Simulation summary

Formula	Space group	System	Theory	Remark	Result
MgY$_4$AuZn$_2$ intermetallic	R$\bar{3}$m	manganese replacing magnesium, 1 in 4	r2SCAN+rVV10	-	density of states within about 0.4 eV of the Fermi level 0.697 states/eV per atom; spin polarisation near the Fermi level -3.81 %; net spin moment of the cell 3.969 μB; largest spin moment on one atom 4.462 μB
BiSbOS$_2$	Cmc2$_1$	-	HSE06	-	onset of strong absorption (10 per μm) 2.562 eV; reflectance at 589 nm 31.93 %; refractive index at 589 nm 3.593; extinction coefficient at 589 nm 0.134; refractive index at 193 nm 1.498; extinction coefficient at 193 nm 2.258
Sr2Bi2O5	Pnma	Ge substituting for Bi (site 1 of 2), 1 in 8	AM05	-	calculated gap between filled and empty levels 0.201 eV
Zn$_2$InPN$_4$	Pmn2$_1$	zirconium replacing indium, 1 in 4	SOGGA	doubtful: it includes the strain energy of another functional's geometry	substitution energy -1.79 eV
ScTiIr	Pnma	(001) surface, 7.7 Å film	PBEsol	-	surface energy 1.82 J/m²
Ga7Al3	C2/m	(100) surface, 7.4 Å film	PBEsol	-	surface energy 0.81 J/m²
Y2TaNbO8	Cm	Mo substituting for Ta, 1 in 4	HSE06	doubtful	largest spin moment on one atom 0.512 μB
beta-HgS	F$\bar{4}$3m	chlorine replacing sulfur, 1 in 16	HSE06	doubtful: it includes the strain energy of another functional's geometry	substitution energy -0.16 eV
rubidium indium phosphide (RbInP)	C2/m	(010) facet, 10.4 Å film	r2SCAN+rVV10+SOC	-	ionization potential 2.83 eV
TaN	I41md	(110) surface, 17.4 Å film	MS0	-	electron affinity 2.61 eV
Sr$_2$MnTeO$_6$	I4/m	(100) facet, 5.6 Å film	HISS	not the ground state	net moment 0.30 μB per atom
barium magnesium oxide (BaMgO$_2$)	Pnma	(001) facet, 12.0 Å film	PBEsol	-	mean distance to the nearest neighbour 2.116 Å; distance between the film's outermost nuclei 10.03 Å; shortest distance between two atoms 1.910 Å